Simulation summary

Crystal; Space group; System; Theory; Volume dependence of the mean ²⁹Si shielding [ppm per %]; Largest ²⁹Si chemical shielding anisotropy (CSA) span [ppm]
Al8SiO14; Pmc21, orthorhombic; element: Si; r2SCAN-L; 0.04; 44